Calculated properties

When Ni4Se3O in I-42m is calculated with AM05, the average volume per atom is 15 Å^3/atom.